Calculated properties

crystal & space group & case & theory & E$_{surf}$ [J/m2] \\
\hline
ordered GaP$_{0.75}$Sb$_{0.25}$ & No. 8 & (010) surface plane, d$_{slab}$ = 5.9 Å & r2SCAN meta-GGA & 0.77 \\